Computed values

| formula | symmetry | system | experiment | theory | result |
|---|---|---|---|---|---|
| Ru2BiO5 | P-1 | - | - | r2SCAN+rVV10 | volume per atom 12.1 Å³ per atom |
| CrMn4B3 | I4/mcm | - | - | r2SCAN | theoretical density 6.79 g/cc; energy relative to the most stable decomposition products 62 meV/atom; E_coh per atom 4.66 eV per atom; electronic density of states at the Fermi level N(E_F) 0.52 per eV per atom |
| SnCu3 | Pmma | - | SnCu3 (phase not stated): density = 8.9 g/cm³ (298 K) | PBEsol | theoretical density 9.02 g/cc; energy relative to the most stable decomposition products 93 meV/atom; electronic density of states at the Fermi level N(E_F) 0.26 per eV per atom |
| La2NiSnS6 | P21/c | - | - | r2SCAN+rVV10 | volume per atom 20.6 Å³ per atom |
| TiAlYSrO6 | P4_2/n | - | - | HSE06 | theoretical energy band gap 4.73 eV |
| B2S | P-3m1 | (11-20) slab | - | r2SCAN | work function φ 4.81 eV |
| SrNiIrO6 | P312 | - | - | r2SCAN+U | volume per atom 13.1 Å³ per atom |
| Zr2Sc5S8 | I4/mmm | - | - | r2SCAN+rVV10 | theoretical energy band gap 0.00 eV |